{"compound": "amorphous form of InGaZnO4", "system": "Ga atom (with a share of the trapped electrons; neighbours O at 1.86, 1.91 and 1.95 Å; nearest metal Ga at 2.54 Å; 1.65 Å from the defect) at an O vacancy holding one H (charge -1; as H on metal; the missing O was bonded to 1 In and 2 Ga; nearest metals Ga at 1.7 Å, Ga at 1.8 Å, In at 2.4 Å, Zn at 2.8 Å and Zn at 3.2 Å)", "method": "LAK on r2SCAN geometries", "remark": "such values missed their lab check; a learned potential made the glass; metals trap two of the electrons, and in HSE06 such forms are almost never as stable as charge +1", "C_Q (e²qQ/h) of ⁷¹Ga [MHz]": -25.5, "electric field gradient asymmetry parameter": 0.27}
{"compound": "non-crystalline Ga-Zn oxide of metal composition Ga:Zn = 2:1", "system": "Ga atom (with a share of the trapped electrons; neighbours O at 1.85, 1.86 and 1.93 Å; nearest metal Ga at 2.47 Å; 4.62 Å from the defect) at interstitial H (charge -1; as a hydroxyl; nearest metals Ga at 2.5 Å, Ga at 2.7 Å, Ga at 3.1 Å, Ga at 3.3 Å and Ga at 3.3 Å)", "method": "LAK on r2SCAN geometries", "remark": "such values missed their lab check; a learned potential made the glass; metals trap two of the electrons; includes a lasting rearrangement of the glass", "C_Q (e²qQ/h) of ⁷¹Ga [MHz]": 17.4, "electric field gradient asymmetry parameter": 0.53}
{"compound": "non-crystalline Ga-Zn oxide of metal composition Ga:Zn = 5:1", "system": "Ga atom (bonded to 4 O at 1.82 to 1.86 Å) (the highest in coupling of 3 such), defect-free, quenched sample 3", "method": "HSE06 on r2SCAN geometries", "remark": "such values missed their lab check; a learned potential made the glass", "C_Q (e²qQ/h) of ⁷¹Ga [MHz]": 16.1}
{"compound": "amorphous InGaZnO_x (In/Ga/Zn molar ratio 1/4/1)", "system": "Ga atom (bonded to 4 O; to 5 O without the defect; 2.92 Å from the defect) at an O vacancy holding two H (charge +2; as one H on metal and a hydroxyl; the missing O was bonded to 1 In, 1 Ga and 1 Zn; nearest metals Ga at 2.0 Å, In at 2.2 Å, Zn at 2.2 Å, Ga at 3.2 Å and Ga at 3.8 Å)", "method": "r2SCAN", "remark": "such values missed their lab check; a learned potential made the glass", "C_Q (e²qQ/h) of ⁷¹Ga [MHz]": 33.8, "electric field gradient asymmetry parameter": 0.41}
{"compound": "amorphous form of Ga2O3", "system": "Ga atom (bonded to 4 O at 1.79 to 1.91 Å), defect-free, quenched sample 6", "method": "r2SCAN", "remark": "such values missed their lab check; a learned potential made the glass; the sign means little, as η is near 1", "C_Q (e²qQ/h) of ⁷¹Ga [MHz]": -19.8, "electric field gradient asymmetry parameter": 0.92}
{"compound": "amorphous In-Ga oxide (In:Ga = 1:2)", "system": "Ga atom (bonded to 6 O at 1.95 to 2.05 Å), defect-free, quenched sample 4", "method": "HSE06 on r2SCAN geometries", "remark": "such values missed their lab check; a learned potential made the glass", "C_Q (e²qQ/h) of ⁷¹Ga [MHz]": 10.4}
{"compound": "amorphous In-Ga oxide (In:Ga = 1:1)", "system": "Ga atom (neighbours O at 1.81, 1.86 and 1.91 Å; H at 1.54 Å; nearest metal Ga at 2.95 Å; 1.54 Å from the defect) at an O vacancy with one H 3.2 Å away (charge -1; as H on metal; the missing O was bonded to 1 In and 2 Ga; the metals nearest to the vacant site are In at 1.7 Å, Ga at 1.7 Å, Ga at 2.2 Å, Ga at 2.6 Å and Ga at 3.5 Å)", "method": "r2SCAN", "remark": "such values missed their lab check; a learned potential made the glass; metals trap two of the electrons, and in HSE06 such forms are almost never as stable as charge +1; includes a lasting rearrangement of the glass", "C_Q (e²qQ/h) of ⁷¹Ga [MHz]": -23.6, "electric field gradient asymmetry parameter": 0.27}
{"compound": "amorphous In-Ga-Zn oxide (In:Ga:Zn = 3:2:1)", "system": "Ga atom (bonded to 5 O; 3.94 Å from the defect) at interstitial H (charge -1; as H on metal; nearest metals In at 1.8 Å, Ga at 1.9 Å, Ga at 2.3 Å, In at 2.6 Å and Ga at 3.7 Å)", "method": "r2SCAN", "remark": "such values missed their lab check; a learned potential made the glass; usually not the lowest form at this charge; includes a lasting rearrangement of the glass; the sign means little, as η is near 1", "C_Q (e²qQ/h) of ⁷¹Ga [MHz]": -10.7, "electric field gradient asymmetry parameter": 0.97}